KAg3ZnC6N6 (space group P312) by GW (G0W0 from HSE06) -> computed min. direct gap 5.162 eV
InMn2Rh3 (space group P4/mmm) by PBEsol+SOC -> N(E) within ~0.2 eV of E_F 0.617 states/eV per atom, maximum site-projected spin moment 3.419 μ_B, max. abs. orbital moment on a single atom 0.028 μ_B